Calculated properties

Within r2SCAN, In3Al2P4Sb (R3m) (on the lattice of In3Ga2P4Sb) is found to have a mean nearest-neighbour (NN) spacing of 2.481 Å and a mean distance d_avg of the 4 nearest atoms from the Al site of 2.454 Å.
Within r2SCAN, 10H-carborundum (No. 156) (+1% biaxial strain in (10-10), no Poisson relaxation) is found to have a mean nearest-neighbour (NN) spacing of 1.892 Å, a minimum first-shell coordination distance d_min of Si of 1.891 Å and a maximum first-shell bond length around silicon of 1.911 Å.
Within PBEsol, BaIn4Ge2Si (No. 123) (lattice fixed to that of BaMg4Ge2Si) is found to have a mean nearest-neighbour (NN) spacing of 2.775 Å and a mean distance d_avg of the 4 nearest atoms from the In site of 2.769 Å.
CaN2Cl2 (C2/m) (+2.4% biaxial strain in the (001) plane, other dimensions held) was studied in HSE06+D3, where its mean nearest-neighbour (NN) spacing equals 2.106 Å, its minimum first-shell coordination distance d_min of N equals 1.102 Å and its maximum first-shell bond length around nitrogen equals 1.102 Å.
BaSrS2O8 (No. 148) (lattice fixed to that of BaSrSe2O8) was studied in r2SCAN, where its mean nearest-neighbour (NN) spacing equals 1.703 Å and its mean distance d_avg of the 4 nearest atoms from the S site equals 1.486 Å.
Heusler FeCo2Ge (Fm-3m) (+1.6% uniaxial strain along [111], other dimensions held) was studied in r2SCAN, where its mean nearest-neighbour (NN) spacing equals 2.474 Å, its minimum first-shell coordination distance d_min of Ge equals 2.474 Å and its maximum first-shell bond length around germanium equals 2.510 Å.
Within r2SCAN, Zr8LiPdAg2 (No. 139) ([100], [001] shear strain component = +4.5%) is found to have a mean nearest-neighbour (NN) spacing of 2.901 Å, a minimum first-shell coordination distance d_min of Zr of 2.849 Å and a maximum first-shell bond length around zirconium of 3.259 Å.
Within HSE06+D3, 1T-PtS2 (P-3m1) (+2.25% shear strain between [1-100] and [0001]) is found to have a mean nearest-neighbour (NN) spacing of 2.369 Å, a minimum first-shell coordination distance d_min of S of 2.369 Å and a maximum first-shell bond length around sulfur of 2.372 Å.
Within r2SCAN+D3(BJ), AlSnSe3 (No. 162) (lattice fixed to that of InSnSe3) is found to have a mean nearest-neighbour (NN) spacing of 2.614 Å and a mean distance d_avg of the 6 nearest atoms from the Al site of 2.654 Å.
Within HSE06, Ti2ZrNi4Sb4 (I-42m) (+1.5% shear strain between [100] and [001]) is found to have a mean nearest-neighbour (NN) spacing of 2.513 Å, a minimum first-shell coordination distance d_min of Zr of 2.545 Å and a maximum first-shell bond length around zirconium of 2.562 Å.
Zn2Si2P3Sb (C2) (on the lattice of Cd2Si2P3Sb) was studied in r2SCAN, where its mean nearest-neighbour (NN) spacing equals 2.398 Å and its mean distance d_avg of the 4 nearest atoms from the Zn site equals 2.553 Å.
Within r2SCAN, Zr2TiAu (P4/mmm) (+1.6% biaxial strain in the (100) plane, other dimensions held) is found to have a mean nearest-neighbour (NN) spacing of 3.033 Å, a minimum first-shell coordination distance d_min of Au of 3.025 Å and a maximum first-shell bond length around gold of 3.200 Å.
Within r2SCAN, BeCd2Zn2Te5 (No. 160) (lattice fixed to that of BeHg2Zn2Te5) is found to have a mean nearest-neighbour (NN) spacing of 2.644 Å and a mean distance d_avg of the 4 nearest atoms from the Cd site of 2.789 Å.
Within r2SCAN, Sr2PtSe (No. 166) is found to have a mean nearest-neighbour (NN) spacing of 3.100 Å, a lattice constant a of 4.379 Å, a c-axis length of 21.66 Å and a mean distance d_avg of the 6 nearest atoms from the Sr site of 3.106 Å.
ZnGa2SiAs4 (No. 121) (+2% biaxial strain in (100), no Poisson relaxation) was studied in HSE06, where its mean nearest-neighbour (NN) spacing equals 2.433 Å, its minimum first-shell coordination distance d_min of Si equals 2.396 Å and its maximum first-shell bond length around silicon equals 2.396 Å.
Within r2SCAN, Rb2LiScF6 (No. 225) (lattice fixed to that of Rb2LiGaF6) is found to have a mean nearest-neighbour (NN) spacing of 2.192 Å and a mean distance d_avg of the 6 nearest atoms from the Sc site of 2.013 Å.
Within r2SCAN, ZnCdP4 (Pc) (+4.5% shear strain between [010] and [001]) is found to have a mean nearest-neighbour (NN) spacing of 2.266 Å, a minimum first-shell coordination distance d_min of Zn of 2.367 Å and a maximum first-shell bond length around zinc of 2.466 Å.
Within r2SCAN+D3(BJ), AlSBr (C2/m) (on the lattice of AlSCl) is found to have a mean nearest-neighbour (NN) spacing of 2.254 Å and an average first-shell bond length around the Br site of 2.245 Å.
Within r2SCAN, Cu2ZnAl (No. 225) (lattice fixed to that of Ir2ZnAl) is found to have a mean nearest-neighbour (NN) spacing of 2.594 Å and a mean distance d_avg of the 8 nearest atoms from the Cu site of 2.594 Å.
GaVO4 (gallium orthovanadate) (No. 12) (lattice fixed to that of AlVO4) was studied in r2SCAN, where its mean nearest-neighbour (NN) spacing equals 1.756 Å and its mean distance d_avg of the 6 nearest atoms from the Ga site equals 1.932 Å.
MgHgO2 (No. 166) (under 16 GPa pressure) was studied in HSE06 (remark: doubtful: two programs disagree under PBEsol), where its mean nearest-neighbour (NN) spacing equals 1.970 Å.
SrCaCdTeO6 (No. 8) (lattice fixed to that of SrCaMgTeO6) was studied in r2SCAN, where its mean nearest-neighbour (NN) spacing equals 1.996 Å and its mean distance d_avg of the 6 nearest atoms from the Cd site equals 2.169 Å.
Within r2SCAN, NbOsBi (F-43m) (on the lattice of NbOsSb) is found to have a mean nearest-neighbour (NN) spacing of 2.685 Å and a mean distance d_avg of the 4 nearest atoms from the Bi site of 2.685 Å.
Within r2SCAN, ReRhCoSi (F-43m) (on the lattice of MnRhCoSi) is found to have a mean nearest-neighbour (NN) spacing of 2.510 Å and a mean distance d_avg of the 8 nearest atoms from the Re site of 2.510 Å.